Simulation summary

Calculations on a vanadium-on-silicon substitution in 4H-silicon carbide (4H polytype, charge 0, spin 1/2, on the quasi-cubic site of Si, about Cs symmetry, nucleus: Si with 4 C at 1.88 to 1.90 Å, 3.13 Å from the atom with the most spin) with DD-PBE0 on HSE06 geometries (remark: the isotropic part lacks core polarization) yield an isotropic ²⁹Si hyperfine coupling a of -0.99 MHz and an axial ²⁹Si hyperfine coupling b (A∥ = a + 2b) of -0.38 MHz.

Calculations on Al at the coincidence interface of Ru(0001) with TiN(001) (one solute atom per 1.01 nm², matched at 16:11 surface cells, rotated by 4.3°, TiN strained by 3.1% and -0.2%) with r2SCAN (remark: not checked against measurements; an idealized interface, with no sites tried inside the TiN) yield a free-surface segregation energy from a substitutional site in bulk Ru (negative if bound) (solute on the TiN fracture surface) of 1.66 eV.